Simulation summary

Formula & Space group & System & Functional & Remark & Result \\
\hline
Tl$_2$MgTe$_2$ & Ibam & - & HSE06 with spin-orbit coupling & - & E$_g$,dir − E$_g$ (HSE06+SOC) 0.04 eV; HSE06 band gap reduction due to spin-orbit coupling 0.29 eV \\
CsPt$_2$Zn$_2$ & I4/mmm & - & r²SCAN+rVV10 & - & ρ 10.32 g/cm3; energy above the convex hull of competing phases 337 meV per atom; cohesive energy 3.44 eV per atom; DOS at E$_F$ 0.31 per eV per atom \\
CALGO & I4mm & hydrogen in an interstitial position & r²SCAN & - & binding energy of a single interstitial H atom -2.47 eV; volume change on inserting one H atom 4.2 Å³; difference in total cell magnetic moment (with minus without one interstitial H atom) 1 μB \\
Bi$_2$OF$_4$ & C2/c & - & r²SCAN+rVV10 & - & V/N 13.7 Å^3/atom \\
TlYSe$_2$(110) surface & I4/mcm & - & HSE06, as a correction to r²SCAN+rVV10 & the crystal distorts in a learned potential & HSE06 depth of the valence band maximum below the vacuum level 4.73 eV; E$_{vac}$ − E$_{CBM}$ (HSE06, most stable face) 3.56 eV \\
CsLaTi$_2$O$_6$ & P4/mmm & element: O, temperature: 1200, vacancies: 0 & PET-MAD corrected by r²SCAN, by classical dynamics & - & log₁₀ O tracer diffusivity (or upper bound) in the defect-free crystal at 1200 K from MD with a DFT-corrected potential -6.23 cm²/s; log σ$_{ion}$ (or upper bound) for O in the ideal lattice from DFT-corrected MLIP MD at T = 1200 K -0.63 S/cm; O diffusion activation energy E$_a$ (pristine crystal, MD with a DFT-corrected MLIP) 0.58 eV \\
InCl & P4/nmm & (001) surface & r²SCAN+rVV10 & - & ionization energy 5.32 eV \\
CaPTe$_3$(0001) surface & R-3 & - & r²SCAN+rVV10 & - & surface energy γ 0.12 J m⁻² \\
Y2Ir6Si & Fm-3m & neutral Y vacancy & r²SCAN with the RPA's correction & - & RPA-corrected E$_f$(V_Y) 6.75 eV \\
CdAl$_4$O$_7$ & C2/c & - & HSE06 & - & calculated E$_g$ 4.92 eV \\
Sr$_2$La$_5$Th$_5$O$_{18}$I$_3$ & Cmcm & - & r²SCAN & - & formation energy -3.60 eV per atom \\
In$_4$As$_3$S & I-42m & - & r²SCAN+rVV10 & - & ρ 5.19 g/cm3; energy above the convex hull of competing phases 112 meV per atom; cohesive energy 3.19 eV per atom; DOS at E$_F$ 0.25 per eV per atom \\